Calculated properties

PBEsol run on Hf2Zr2Se3STe4, sheet finished: mixing enthalpy ΔH_mix with respect to HfZrSe₂Te₂ and HfZrS₂Te₂ in the same 2D structure = 0.087 meV/atom
PBEsol run on HfZrSeSTe₂, nanosheet finished: mixing enthalpy ΔH_mix with respect to HfZrSe₂Te₂ and HfZrS₂Te₂ in the same 2D structure = 2.205 meV/atom